Computed values

ZnSe (space group F-43m), Hg on Zn's site at the coherent twin boundary on (111), a rotation twin, charge 0 / HSE06 on r²SCAN geometries (remark: not checked against measurements) / ΔE_seg (site adjacent to the fault plane, nearest position, negative = segregation favored): -0.011 eV
ruthenium (space group Fm3̄m, cubic), cobalt on a ruthenium site at a coherent twin boundary (CTB) on (111) / PBEsol on r²SCAN geometries (remark: not checked against measurements; this method finds another magnetic state) / ΔE_seg (site adjacent to the fault plane, nearest position, negative = segregation favored): -0.004 eV / ΔE_seg (most favorable site near the fault, negative = segregation favored): -0.025 eV
Ge_Zr defect 4.3 Å beneath the Si-terminated (021) surface of ZrSi₂, axes c < a < b / r²SCAN+rVV10 on rescaled rev-vdW-DF2 geometries (remark: the same calculation in rev-vdW-DF2 missed its lab check on pure metals; reference state: metastable, as a structure with a displaced host atom lies lower) / energy of segregation from the corresponding site 4.6 Å deep to this site (negative if favorable): 0.13 eV
P_Ni defect 1.4 Å beneath the Al-terminated (100) surface of NiAl / BEEF-vdW on rescaled rev-vdW-DF2 geometries (remark: the same calculation in rev-vdW-DF2 missed its lab check on pure metals; metastable, as the impurity lies over 1 eV lower away from the site) / energy of segregation from the corresponding site 4.3 Å deep to this site (negative if favorable): -0.53 eV
titanium nitride (space group Fm3̄m, cubic), Cu_Ti at the (111) CTB with a cation twin plane / RPBE on r²SCAN geometries (remark: not checked against measurements; the reference site may not be converged) / ΔE_seg (site adjacent to the fault plane, nearest position, negative = segregation favored): 0.176 eV / ΔE_seg (most favorable site near the fault, negative = segregation favored): 0.034 eV
gallium nitride (space group P6₃mc, hexagonal), arsenic on a nitrogen site at an I1-type (0001) stacking fault, charge 0 / HSE06 on r²SCAN geometries (remark: not checked against measurements) / ΔE_seg (site adjacent to the fault plane, nearest position, negative = segregation favored): -0.074 eV
Hf (space group P63/mmc), interstitial B at the I2 stacking fault on (0001) / r²SCAN (remark: not checked against measurements) / defect–fault interaction energy at the energetically preferred fault site, negative if attractive: -0.532 eV
boron nitride (space group F4̄3m, cubic), silicon replacing nitrogen at the intrinsic stacking fault on the (111) plane, charge -1 / PBEsol on r²SCAN geometries (remark: not checked against measurements) / dopant segregation energy at the site closest to the fault plane, taken from the side of the polar fault with the lower dopant energy, negative values meaning segregation is favored: -0.193 eV